First-principles data

| compound | case | theory | remark | result |
|---|---|---|---|---|
| anatase-phase SnO₂ | stress-free, space group I41/amd, the ideal anatase cell's axes a ≤ b | PBEsol on r2SCAN+rVV10 geometries | not checked against measurements | average BEC of Sn along a 4.17 e; site-averaged b-axis Born effective charge of tin 4.17 e; ⟨Z*_cc⟩ of Sn 4.14 e; average BEC of O along a -2.09 e; site-averaged b-axis Born effective charge of oxygen -2.09 e; ⟨Z*_cc⟩ of O -2.07 e |
| TiO₂ in the anatase structure with Ti-site substitution of 4 Sn per 8 f.u. | one quasi-random cell, stress-free, space group P2221, the ideal anatase cell's axes a ≤ b | PBEsol on r2SCAN+rVV10 geometries | not checked against measurements | average BEC of Sn along a 4.43 e; site-averaged b-axis Born effective charge of tin 4.43 e; ⟨Z*_cc⟩ of Sn 4.63 e; average BEC of Ti along a 5.85 e; site-averaged b-axis Born effective charge of titanium 5.85 e; ⟨Z*_cc⟩ of Ti 4.94 e |
| Ruddlesden-Popper Sr4Ti3O10 with 1 Sn for Ti in 2 formula units | stress-free, space group C2/m, the ideal Ruddlesden-Popper cell's axes a ≤ b | PBEsol on r2SCAN+rVV10 geometries | not checked against measurements | average BEC of Sn along a 5.01 e; site-averaged b-axis Born effective charge of tin 5.02 e; ⟨Z*_cc⟩ of Sn 4.67 e; average BEC of O along a -2.94 e; site-averaged b-axis Born effective charge of oxygen -2.94 e; ⟨Z*_cc⟩ of O -2.80 e |